At the r2SCAN level, a neutral tungsten vacancy defect in D019 WIr$_{3}$ (24-atom supercell, Ir-rich conditions) shows a formation energy E$_{f}$ of 1.19 eV.
According to PET-MAD-S 1.6 (machine-learned potential), neutral antisite niobium on the titanium sublattice in trigonal Ba$_{3}$NbTi$_{2}$O$_{9}$ in P-3m1, trigonal (pure-element reservoirs, 30-atom supercell) has a formation energy E$_{f}$ of 1.58 eV.
At the N12 level, neutral antisite nickel on the antimony sublattice (4-fold site) in tetragonal Sr$_{2}$Ni$_{4}$SnSb$_{3}$ in P-4m2, tetragonal (pure-element reservoirs, 30-atom supercell) (remark: doubtful: it includes the strain energy of another functional's geometry) shows a formation energy E$_{f}$ of 1.73 eV.
According to r2SCAN, a neutral oxygen vacancy defect (site 3 of 3) in monoclinic barium titanate (BaTiO$_{3}$) in C2/m, monoclinic (pure-element reservoirs, 30-atom supercell) has a formation energy E$_{f}$ of 6.00 eV.
According to PBEsol, the neutral carbon interstitial in tetragonal TiMnPd$_{14}$ in P4/mmm, tetragonal (pure-element reservoirs, 32-atom supercell) has a formation energy E$_{f}$ of 0.67 eV.
According to optB88-vdW, a neutral Al interstitial in Cd2SnO4 in Pbam (28-atom cell, from the pure elements) (remark: doubtful: it includes the strain energy of another functional's geometry) has a formation energy E$_{f}$ of 0.88 eV.
According to LDA, neutral antisite silicon on the nickel sublattice in tetragonal Hf$_{4}$NiSi in P4/mcc, tetragonal (pure-element reservoirs, 24-atom supercell) (remark: doubtful: it includes the strain energy of another functional's geometry) has a formation energy E$_{f}$ of -1.40 eV.
At the HSE06 level, a neutral arsenic vacancy defect in tetragonal Ba$_{2}$MnZn$_{2}$As$_{2}$O$_{2}$ in I4/mmm, tetragonal (pure-element reservoirs, 36-atom supercell) (remark: doubtful: it includes the strain energy of another functional's geometry) shows a formation energy E$_{f}$ of 2.80 eV.
According to rVV10, a neutral antimony vacancy defect in trigonal GeBi$_{2}$Sb$_{2}$Te$_{7}$ in P-3m1, trigonal (pure-element reservoirs, 36-atom supercell) has a formation energy E$_{f}$ of 1.84 eV.
At the r2SCAN+D3(BJ)-ATM level, the neutral copper interstitial in hexagonal KAs$_{4}$O$_{6}$Br in P6/mmm, hexagonal (pure-element reservoirs, 36-atom supercell) (remark: doubtful: it includes the strain energy of another functional's geometry) shows a formation energy E$_{f}$ of 2.64 eV.
According to LDA, a neutral indium vacancy defect (site 1 of 2) in tetragonal Pd$_{12}$AuIn$_{3}$ in P4/mmm, tetragonal (pure-element reservoirs, 32-atom supercell) (remark: doubtful: it includes the strain energy of another functional's geometry) has a formation energy E$_{f}$ of 4.07 eV.
At the HSE06 level, a neutral O interstitial in PbPoMnO6 in P312 (27-atom cell, from the pure elements) (remark: doubtful: it includes the strain energy of another functional's geometry) shows a formation energy E$_{f}$ of 3.43 eV.
According to HSE06+D3(BJ), a neutral Ga vacancy (site 2 of 8) in Ga8Se3S5 in P1 (32-atom cell, from the pure elements) (remark: doubtful: it includes the strain energy of another functional's geometry) has a formation energy E$_{f}$ of 2.81 eV.
At the PBEsol level, a neutral calcium vacancy defect in tetragonal Ca$_{2}$LaAlN in P4/mmm, tetragonal (pure-element reservoirs, 30-atom supercell) shows a formation energy E$_{f}$ of 2.40 eV.
At the WC level, a neutral gold vacancy defect (site 1 of 5) in orthorhombic BaCaAu$_{10}$ in Pmmm, orthorhombic (pure-element reservoirs, 24-atom supercell) (remark: doubtful: it includes the strain energy of another functional's geometry) shows a formation energy E$_{f}$ of 1.35 eV.
According to PBEsol, a neutral iron vacancy defect in rhombohedral Mn$_{3}$FeSi$_{4}$ in R3, rhombohedral (pure-element reservoirs, 32-atom supercell) has a formation energy E$_{f}$ of 1.93 eV.
According to LDA, a neutral sulfur vacancy defect (site 1 of 5) in triclinic Pb$_{3}$Cd$_{3}$S$_{5}$Se in P1, triclinic (pure-element reservoirs, 24-atom supercell) (remark: doubtful: it includes the strain energy of another functional's geometry) has a formation energy E$_{f}$ of 2.65 eV.
According to PBEsol, a neutral native barium interstitial in hexagonal Ba$_{5}$Al$_{6}$ in P-6m2, hexagonal (33-atom supercell, Al-rich conditions) has a formation energy E$_{f}$ of 1.95 eV.
According to SevenNet-0 (machine-learned potential), a neutral gallium vacancy defect (site 2 of 3) in tetragonal La$_{2}$Cu$_{3}$Ga$_{4}$Al in P-4m2, tetragonal (pure-element reservoirs, 30-atom supercell) has a formation energy E$_{f}$ of 1.73 eV.
At the TM level, neutral antisite silicon on the silver sublattice in orthorhombic BaAgSi in Immm, orthorhombic (pure-element reservoirs, 24-atom supercell) (remark: doubtful: it includes the strain energy of another functional's geometry) shows a formation energy E$_{f}$ of -0.67 eV.
According to SG4, a neutral Sr vacancy in Sr2AuZn4Al3 in P-4m2 (40-atom cell, from the pure elements) has a formation energy E$_{f}$ of 3.30 eV.
According to PET-OMat-S (machine-learned potential), neutral antisite rhodium on the magnesium sublattice in tetragonal MgRh$_{2}$Si in P4/mmm, tetragonal (pure-element reservoirs, 32-atom supercell) has a formation energy E$_{f}$ of 0.96 eV.
According to r2SCAN, neutral antisite zinc on the mercury sublattice (next to 2 S and 2 Te) in monoclinic Hg$_{2}$Zn$_{2}$STe$_{3}$ in Cm, monoclinic (pure-element reservoirs, 32-atom supercell) has a formation energy E$_{f}$ of -0.87 eV.
According to r2SCAN, a neutral Sc vacancy (next to 2 I and 4 S) in a sheet of Sc2S2BrI (36-atom cell, from the pure elements) has a formation energy E$_{f}$ of 8.49 eV.
According to HSE06, a neutral oxygen vacancy defect (site 2 of 4) in orthorhombic La$_{3}$TiAl$_{2}$O$_{9}$ in Cmmm, orthorhombic (pure-element reservoirs, 30-atom supercell) (remark: doubtful: it includes the strain energy of another functional's geometry) has a formation energy E$_{f}$ of 5.44 eV.
According to PET-OMAD-S (machine-learned potential), a neutral Tl vacancy (next to 5 K, 1 Na and 6 Tl) in K8Na3Tl13 in R-3m (24-atom cell, from the pure elements) has a formation energy E$_{f}$ of 0.79 eV.
According to r2SCAN+D3(BJ), neutral antisite gallium on the selenium sublattice (site 1 of 3) in rhombohedral InGa$_{3}$Se$_{3}$S in R3m, rhombohedral (pure-element reservoirs, 32-atom supercell) has a formation energy E$_{f}$ of 3.20 eV.
According to PET-OMat-S+D3(BJ) (machine-learned potential), a neutral P-on-As antisite (site 3 of 4) in Ga8P3As4Sb in Pm (32-atom cell, from the pure elements) has a formation energy E$_{f}$ of -0.19 eV.
At the PBEsol level, a neutral nitrogen vacancy defect in a sheet of UNI (pure-element reservoirs, 24-atom supercell) (remark: doubtful) shows a formation energy E$_{f}$ of 4.21 eV.
At the r2SCAN+rVV10 level, neutral antisite nickel on the iron sublattice (next to 7 Fe, 4 Ga and 3 Ni) in rhombohedral Fe$_{4}$NiGa$_{2}$ in R-3m, rhombohedral (pure-element reservoirs, 28-atom supercell) (remark: doubtful: it includes the strain energy of another functional's geometry) shows a formation energy E$_{f}$ of -0.28 eV.
At the r2SCAN level, neutral antisite silicon on the cobalt sublattice (12-fold site) in hexagonal Co$_{6}$ZrSi$_{4}$ in P-6m2, hexagonal (pure-element reservoirs, 33-atom supercell) shows a formation energy E$_{f}$ of 0.88 eV.
According to PET-OMat-S (machine-learned potential), a neutral copper vacancy defect (next to 7 Au, 4 Cu and 1 Pt) in orthorhombic PtAu$_{5}$Cu$_{6}$ in Immm, orthorhombic (pure-element reservoirs, 36-atom supercell) has a formation energy E$_{f}$ of 0.59 eV.